DFT results

Formula, Symmetry, Method, Excess enthalpy over a mechanical mixture of P3m1 TiAlN2 and P3m1 InAlN2 [meV per atom]
TiInAl2N4, Pm, PET-OMat-S (machine-learned potential), 43.52